Computed values

Calculations on electrons as charge carriers in ZnGaAlSe4 (I-4) with HSE06 with spin–orbit coupling yield an absolute Seebeck coefficient S(T = 300 K) at doping level N = 1e+18 cm⁻³ of -283 μV K⁻¹, an absolute Seebeck coefficient S(T = 300 K) at doping level N = 1e+19 cm⁻³ of -114 μV K⁻¹ and an absolute Seebeck coefficient S(T = 300 K) at doping level N = 1e+20 cm⁻³ of -31 μV K⁻¹.

With r²SCAN with spin–orbit coupling, we obtain for p-type transport in CdZnTeSe (Cc) an absolute Seebeck coefficient S(T = 300 K) at doping level N = 1e+18 cm⁻³ of 421 μV K⁻¹, an absolute Seebeck coefficient S(T = 300 K) at doping level N = 1e+19 cm⁻³ of 240 μV K⁻¹, an absolute Seebeck coefficient S(T = 300 K) at doping level N = 1e+20 cm⁻³ of 115 μV K⁻¹ and an absolute Seebeck coefficient S(T = 300 K) at doping level N = 1e+21 cm⁻³ of 38 μV K⁻¹.

With HSE06 with spin–orbit coupling, we obtain for electrons as charge carriers in Hg3S2F2 (I2_13) an absolute Seebeck coefficient S(T = 300 K) at doping level N = 1e+18 cm⁻³ of -357 μV K⁻¹, an absolute Seebeck coefficient S(T = 300 K) at doping level N = 1e+19 cm⁻³ of -171 μV K⁻¹ and an absolute Seebeck coefficient S(T = 300 K) at doping level N = 1e+20 cm⁻³ of -49 μV K⁻¹.

Calculations on electrons as charge carriers in In2Se5 (Cc) with r²SCAN with spin–orbit coupling yield an absolute Seebeck coefficient S(T = 300 K) at doping level N = 1e+18 cm⁻³ of -365 μV K⁻¹, an absolute Seebeck coefficient S(T = 300 K) at doping level N = 1e+19 cm⁻³ of -181 μV K⁻¹, an absolute Seebeck coefficient S(T = 300 K) at doping level N = 1e+20 cm⁻³ of -64 μV K⁻¹ and an absolute Seebeck coefficient S(T = 300 K) at doping level N = 1e+21 cm⁻³ of -42 μV K⁻¹.